Calculated properties

We ran r2SCAN on an O atom (bonded to 1 In, 1 Ga and 2 Zn; 2.91 Å from the defect) at an O vacancy holding one H (charge +1; as H on metal; the missing O was bonded to 1 Ga and 2 Zn; nearest metals Ga at 1.8 Å, Zn at 2.1 Å, Zn at 2.8 Å, In at 3.1 Å and Ga at 3.7 Å) in low-density amorphous InGaZnO4 (4.75 g/cm³) (remark: not checked against measurements; a learned potential made the glass; without the cell's charged background, about 0.2 eV higher per unit of positive charge; with the core hole its sign may differ) and found that its initial-state O 1s binding-energy shift (relative to its element's mean in the defect-free film) is 1.02 eV and its initial-state O 1s binding-energy shift (relative to the same atom without the defect) is 0.27 eV.
When La on Hf's site next to interstitial H in monoclinic HfO2 (P21/c) (charge -1, spin 1/2, about C1 symmetry, nucleus: H with 1 O at 0.98 Å, 1 Hf at 2.37 Å and 1 La at 2.83 Å, part of the defect, 2.37 Å from the atom with the most spin) is calculated with HSE06 (remark: this charge is never the stable one), the principal ¹H hyperfine value (smallest in size) is 3.80 MHz, the principal ¹H hyperfine value (middle in size) is 4.90 MHz and the principal ¹H hyperfine value (largest in size) is 11.0 MHz.
When Si-site Cd in alpha-quartz silicon dioxide (P3221, no. 154) (M_tot = 0 μ_B at q = 0, M_tot = 1 μ_B at q = -1) is calculated with DD-r2SCAN (remark: it has rearranged away from the named sites), the transition level above valence band (0/-1) is 4.12 eV and the transition level below conduction band (0/-1) is 6.46 eV.
We ran B2GP-PLYP-D3(BJ)//ωB97X-D3(BJ) on the gas-phase ion-pair formation e⁻ + BBr3(thf) → BBr3⁻ + THF⁺ + e⁻ (thf: tetrahydrofuran) (remark: not checked against measurements) and found that its thermochemical threshold energy at 0 K is 9.33 eV.
We ran HSE06 on r2SCAN+rVV10 geometries on Al-substituted polar orthorhombic HfO2 with Al on 6.25% of cation sites and 1.56% of the O sites vacant to compensate it (stress-free, single Hf30Al2O63 special quasirandom structure, lowest-barrier path found without constraints for polarization reversal in 32 formula units) (remark: the saddle is unconfirmed) and found that its calculated band gap (at the transition state) is 5.50 eV.
When Sr3Ti2O7:La,Al (RP structure, 2 La_Sr and 2 Al_Ti per 2 f.u.) (lowest arrangement found, stress-free, space group Cmcm, the ideal Ruddlesden-Popper cell's axes a ≤ b, single domain at 0 K and fixed strain) is calculated with r2SCAN+rVV10 with PBEsol's Born charges and ε∞ (remark: this method missed its lab check), the mean static permittivity is 26.8, the static permittivity along a is 30.8, the static permittivity along b is 30.8 and the static permittivity along c is 18.6.
We ran HSE06 on W on Al's site in InAl7N8 (Cm) (an ordered alloy, on the 4b site with 4 N neighbours at a mean 1.90 Å, with the pure elements as reservoirs) (remark: a hybrid suits this metal reservoir poorly; not checked against measurements) and found that its formation energy with Fermi level at valence band top (charge -1) is 10.44 eV.
When isolated Au atom on a suspended pristine 1T-HfS2 monolayer is calculated with HSE06+rVV10 on r2SCAN+rVV10 geometries (remark: not checked against measurements), the barrier to pass through the sheet from where it lands is 2.53 eV.
We ran r2SCAN + Kubo-Greenwood on PBEsol geometries on non-crystalline WC (static configuration from a melt quench) (remark: this method missed its lab check on glasses; some light atoms bonded to each other; a learned potential made the glass) and found that its residual resistivity is 195 μΩ cm.
We ran PBEsol ΔSCF on HSE06 geometries on a Hf atom (bonded to 6 O at 1.95 to 2.36 Å and 1 F at 2.09 Å; bonded to the added F; 1.4 Å into the amorphous HfO2 from the interface) at an O vacancy with added F (charge -1; 1.6 Å into the amorphous HfO2 from the interface) in a stack of amorphous HfO2 on an amorphous SiO2 substrate (remark: atoms' shifts narrowly missed their lab check; one small model of the interface; includes a wider rearrangement of the stack; atoms move off their sites; the frozen core made Hf's shifts 21% too large in test molecules) and found that its core-level Hf 4f binding-energy shift (relative to the mean line inside the amorphous HfO2 without the defect) is -0.15 eV, its initial-state part of the Hf 4f shift (relative to the mean line inside the amorphous HfO2 without the defect) is -0.31 eV and its final-state (screening) part of the Hf 4f shift (relative to the mean line inside the amorphous HfO2 without the defect) is 0.16 eV.
When the aqueous oxidation of the Si-Si bond of Si(OH)-Si across the dimer of a nine-atom cage cut from Si(100) and capped with H (a cluster model of silicon) by H2O2 (stepwise oxidative pathway, 1 M etchant, 3 added explicit waters) is calculated with ωB97M-V/SMD//B3LYP-D4 (remark: this method missed its lab check), the Gibbs energy of the reactant complex relative to the separated reactants (25 °C) is 22.7 kJ/mol, the Gibbs energy of the intermediate relative to the separated reactants (adduct, 25 °C) is 75.6 kJ/mol, the Gibbs energy of the second transition state relative to the separated reactants (Si-O forms, Si-Si breaks, O-O breaks and 2 H transfers, 25 °C) is 92.3 kJ/mol and the Gibbs energy of the product complex relative to the separated reactants (25 °C) is -487.7 kJ/mol.
When the gas-phase ion-pair formation e⁻ + TeHPh → TePh⁺ + H⁻ + e⁻ is calculated with ωB97M-V//ωB97X-D3(BJ) (remark: not checked against measurements), the thermochemical threshold energy at 0 K is 9.81 eV.
We ran harmonic transition-state theory on RPBE//rev-vdW-DF2 on the reaction CHCHCHC* → CCHCHC* + H* on Ru(0001) and found that its log10 of the forward rate constant in s⁻¹ (200 °C) is 10.7, its log10 of the forward rate constant in s⁻¹ (300 °C) is 11.2, its log10 of the forward rate constant in s⁻¹ (400 °C) is 11.5 and its log10 of the backward rate constant in s⁻¹ (300 °C, per site at unit coverages) is 8.4.
We ran CCSD(T)//ωB97X-D3(BJ) on electron-impact cracking of YFCl2 gas to YFCl⁺ + Cl + 2e⁻ (remark: not checked against measurements) and found that its thermochemical threshold energy at 0 K is 11.86 eV.
We ran r2SCAN on r2SCAN+rVV10 geometries on the reaction Hf-O + HF → Hf-F + H-O of one molecule with one Hf-O bond in glassy Hf2Si2O5N2 (lowest-lying among such bonds considered) (remark: the same calculation in r2SCAN+rVV10 missed its lab check on reaction energies; a learned potential made the glass; the search is unsure in glasses with a metal; the attacked bond doesn't fully break) and found that its reaction energy (from the free gas and the empty glass, negative if favourable) is -2.48 eV.
We ran RPBE on rescaled PBEsol geometries on the (1 1 -1) face of tungsten silicide (WSi2) (C11b structure, unreconstructed, vicinal to (110), third lowest-energy edge termination in PBEsol at midway chemical potentials, whose least coordinated atom is W with 5 neighbours, with 1 fewer Si atom per period than the crystal and its terraces would have) (remark: not checked against measurements) and found that its work function is 3.77 eV.
We ran rev-vdW-DF2 on BuSH adsorbed on bare θ-TaN(0001), ending in Ta (molecularly adsorbed at 1.12 per nm²) (remark: the surface is metastable, as it has a lower form; at best metastable, as a reacted form is lower in r2SCAN+rVV10) and found that its shortest bond from adsorbate S to surface Ta is 2.46 Å.
When a surface Si atom (bonded to 3 Si, and to Si of the adsorbate; 0.3 Å below the adsorbate-free surface's top heavy atom) beside reacted trisilylamine (split into H8NSi3 (on Si) and H (on Si)) on bare Si(100), with buckled dimers (p(2×2)) (coverage 0.85 per nm²) is calculated with r2SCAN ΔSCF on r2SCAN+rVV10 geometries (remark: its lab check passed, but had no case like this; other products may be lower), the core-level Si 2p3/2 binding energy (from the vacuum level of the adsorbate-free surface, calibrated to one measured line) is 104.42 eV, the core-level Si 2p3/2 binding-energy shift (relative to the substrate's own line) is 0.18 eV, the initial-state part of the Si 2p3/2 shift (relative to the substrate's own line) is 0.06 eV and the final-state (screening) part of the Si 2p3/2 shift (relative to the substrate's own line) is 0.12 eV.
We ran optB86b-vdW on r2SCAN geometries on Ti-site Mo in orthorhombic titanium disilicide (TiSi2) (Fddd, no. 70) (remark: not checked against measurements) and found that its solution energy (against bulk Mo and bulk Ti) is 0.19 eV.
When the recoil ejection of N from the surface of rearranged form of bare β-Si3N4(0001) (N atom 0.46 Å below the topmost atom, with 3 N-Si bonds to the surface, recoil along the outward surface normal, 1.50 nm² cell, 0 K) is calculated with r2SCAN molecular dynamics (remark: not checked against measurements), the outward kinetic energy left to the N once it has escaped (estimated after a recoil of 11.79 eV) is 0.22 eV and the outward kinetic energy left to the N once it has escaped (estimated after a recoil of 13.36 eV) is 2.35 eV.
We ran RPBE ΔSCF on r2SCAN+rVV10 geometries on an F atom (bonded to Ir of the surface; one of 2 alike) of reacted F2 (split into 2 × F (on Ir)) on (111) surface of iridium with 25% of its fcc hollows occupied by oxygen in a 2×2 superstructure (adsorbed at a surface density of 0.98 × 10¹⁴ per cm²) (remark: its lab check passed, but had no case like this; other products may be lower) and found that its core-level F 1s binding energy (from the Fermi level, calibrated to one measured line) is 681.92 eV.
When CH3NCH* dissociation to CH3NC* + H* at the (321) surface of molybdenum is calculated with rev-vdW-DF2, the C-H distance in the transition state (breaking bond) is 1.48 Å, the magnitude of the transition state's imaginary frequency (rigid slab) is 851 cm-1, the net Bader charge on the adsorbate in the transition state is -1.27 e and the zero-point correction to the forward barrier is -0.17 eV.
When electron-impact cracking of CF3OH gas to CF2OH⁺ + F + 2e⁻ (parent molecule: trifluoromethanol) is calculated with ωB97M-V//ωB97X-D3(BJ), the thermochemical threshold energy at 0 K is 13.18 eV.
We ran HSE06 on Bi-site B in rhombohedral bismuth(III) telluride (remark: a further charge may be stable; this method missed its lab check) and found that its only stable charge is 0.00 e.